Calculated properties

monoclinic WO3 (P21/c), antimony dopant on a tungsten site (Sb_W), lattice site 4e (0.03, 0.03, 0.28), growth environment where the defect forms most readily / r2SCAN with HSE06 band edges / midgap formation energy 1.63 eV
IrNi9Ge2 (P4/mmm) / DFT (r2SCAN) / iridium electric field gradient (V_zz) -5.06 ×10²¹ V/m² / η_Q(Ir) 0.00 / magnitude of the Ir quadrupole coupling constant 99.9 MHz / highest Ir NQR frequency 49.9 MHz
TbCuS2 (P21/c) / GW (G0W0 from r2SCAN) (remark: 4f levels left out) / calculated smallest direct gap 2.30 eV
NpTb2Cs2Se6 (C2/m) / r2SCAN+rVV10 / Np spin moment magnitude (with SOC, without 4f moments) 2.88 μ_B
IrRh2Mo (Amm2) / DFT (r2SCAN) / iridium electric field gradient (V_zz) 3.91 ×10²¹ V/m² / η_Q(Ir) 0.51 / magnitude of the Ir quadrupole coupling constant 77.2 MHz / highest Ir NQR frequency 40.2 MHz
2H-MoS2 (P63/mmc), Ti on Mo's site next to interstitial H / DFT (r2SCAN) / association energy for (Ti_Mo-H_i)[−] from Ti_Mo[2−] + H_i[+] (> 0 is attractive) 1.18 eV
MoO3 (Pna21), tungsten dopant on a molybdenum site (W_Mo), in the growth regime where the defect forms most readily / r2SCAN with HSE06 band edges / formation energy at the VBM for charge state 0 0.07 eV
CaIrZnSn (C2/m) / DFT (r2SCAN) / iridium electric field gradient (V_zz) 7.59 ×10²¹ V/m² / η_Q(Ir) 0.69